DFT results

Calculations on Y5GeAs4 [I4/m] with r²SCAN (remark: metallic, and in good metals electrons carry most of the heat) yield a bulk-to-shear modulus ratio of 1.76, a longitudinal sound velocity vL of 5.04 km/s, a shear wave velocity of 2.87 km/s, a Debye sound velocity vD of 3.19 km/s, a Debye characteristic temperature of 325 K and a minimum lattice thermal conductivity κ_min of 0.70 W/m·K.
Calculations on NbSbO5 [C2/c] with r²SCAN yield a bulk-to-shear modulus ratio of 2.02, a longitudinal sound velocity vL of 7.68 km/s, a shear wave velocity of 4.20 km/s, a Debye sound velocity vD of 4.68 km/s, a Debye characteristic temperature of 605 K and a minimum lattice thermal conductivity κ_min of 1.7 W/m·K.
With r²SCAN, we obtain for Sc2TaNbC4 [P2/m] (remark: metallic, and in good metals electrons carry most of the heat) a bulk-to-shear modulus ratio of 1.32, a longitudinal sound velocity vL of 8.13 km/s, a shear wave velocity of 4.99 km/s, a Debye sound velocity vD of 5.51 km/s, a Debye characteristic temperature of 722 K and a minimum lattice thermal conductivity κ_min of 2.0 W/m·K.
Calculations on Ca2Ni4InAs3 [P-4m2] with r²SCAN (remark: metallic, and in good metals electrons carry most of the heat) yield a bulk-to-shear modulus ratio of 2.52, a longitudinal sound velocity vL of 4.96 km/s, a shear wave velocity of 2.53 km/s, a Debye sound velocity vD of 2.83 km/s, a Debye characteristic temperature of 329 K and a minimum lattice thermal conductivity κ_min of 0.85 W/m·K.
With r²SCAN, we obtain for PdPtZn2 [P4/mmm] (remark: metallic, and in good metals electrons carry most of the heat) a bulk-to-shear modulus ratio of 2.64, a longitudinal sound velocity vL of 4.59 km/s, a shear wave velocity of 2.30 km/s, a Debye sound velocity vD of 2.58 km/s, a Debye characteristic temperature of 319 K and a minimum lattice thermal conductivity κ_min of 0.88 W/m·K.
With r²SCAN, we obtain for Mg2InGa8 [P4/mmm] (remark: metallic, and in good metals electrons carry most of the heat) a bulk-to-shear modulus ratio of 3.91, a longitudinal sound velocity vL of 3.59 km/s, a shear wave velocity of 1.57 km/s, a Debye sound velocity vD of 1.77 km/s, a Debye characteristic temperature of 197 K and a minimum lattice thermal conductivity κ_min of 0.52 W/m·K.
With r²SCAN, we obtain for Ba2NbO3N [Cmcm] a bulk-to-shear modulus ratio of 2.01, a longitudinal sound velocity vL of 5.49 km/s, a shear wave velocity of 3.01 km/s, a Debye sound velocity vD of 3.35 km/s, a Debye characteristic temperature of 393 K and a minimum lattice thermal conductivity κ_min of 0.99 W/m·K.
Calculations on Na3Mg2RuO6 [C2/m] with r²SCAN yield a bulk-to-shear modulus ratio of 1.44, a longitudinal sound velocity vL of 7.25 km/s, a shear wave velocity of 4.36 km/s, a Debye sound velocity vD of 4.82 km/s, a Debye characteristic temperature of 652 K and a minimum lattice thermal conductivity κ_min of 1.8 W/m·K.
With r²SCAN, we obtain for SrNb2O6 [C2/m] a bulk-to-shear modulus ratio of 2.04, a longitudinal sound velocity vL of 5.87 km/s, a shear wave velocity of 3.20 km/s, a Debye sound velocity vD of 3.56 km/s, a Debye characteristic temperature of 433 K and a minimum lattice thermal conductivity κ_min of 1.1 W/m·K.
Calculations on AgBiGe2S6 [C2/c] with r²SCAN yield a bulk-to-shear modulus ratio of 2.92, a longitudinal sound velocity vL of 3.80 km/s, a shear wave velocity of 1.84 km/s, a Debye sound velocity vD of 2.07 km/s, a Debye characteristic temperature of 215 K and a minimum lattice thermal conductivity κ_min of 0.50 W/m·K.
With r²SCAN, we obtain for Ti4AuGeN2 [P-6m2] (remark: metallic, and in good metals electrons carry most of the heat) a bulk-to-shear modulus ratio of 2.12, a longitudinal sound velocity vL of 6.25 km/s, a shear wave velocity of 3.37 km/s, a Debye sound velocity vD of 3.76 km/s, a Debye characteristic temperature of 475 K and a minimum lattice thermal conductivity κ_min of 1.3 W/m·K.
Calculations on Mg3RuAg2In3 [P-62m] with r²SCAN (remark: metallic, and in good metals electrons carry most of the heat) yield a bulk-to-shear modulus ratio of 2.49, a longitudinal sound velocity vL of 4.14 km/s, a shear wave velocity of 2.12 km/s, a Debye sound velocity vD of 2.37 km/s, a Debye characteristic temperature of 262 K and a minimum lattice thermal conductivity κ_min of 0.64 W/m·K.
Calculations on SrNi2V2O8 [I4_1cd] with r²SCAN+U yield a bulk-to-shear modulus ratio of 1.93, a longitudinal sound velocity vL of 6.00 km/s, a shear wave velocity of 3.32 km/s, a Debye sound velocity vD of 3.70 km/s, a Debye characteristic temperature of 483 K and a minimum lattice thermal conductivity κ_min of 1.4 W/m·K.
Calculations on SmZrF7 [P2_1/c] with r²SCAN yield a bulk-to-shear modulus ratio of 1.49, a longitudinal sound velocity vL of 4.48 km/s, a shear wave velocity of 2.67 km/s, a Debye sound velocity vD of 2.95 km/s, a Debye characteristic temperature of 350 K and a minimum lattice thermal conductivity κ_min of 0.87 W/m·K.
With r²SCAN+U, we obtain for TiV3O8 [Cc] a bulk-to-shear modulus ratio of 2.75, a longitudinal sound velocity vL of 7.99 km/s, a shear wave velocity of 3.96 km/s, a Debye sound velocity vD of 4.44 km/s, a Debye characteristic temperature of 584 K and a minimum lattice thermal conductivity κ_min of 1.7 W/m·K.
With r²SCAN, we obtain for Ba4LaZr3O12 [Im-3m] (remark: metallic, and in good metals electrons carry most of the heat) a bulk-to-shear modulus ratio of 1.75, a longitudinal sound velocity vL of 6.16 km/s, a shear wave velocity of 3.51 km/s, a Debye sound velocity vD of 3.90 km/s, a Debye characteristic temperature of 461 K and a minimum lattice thermal conductivity κ_min of 1.2 W/m·K.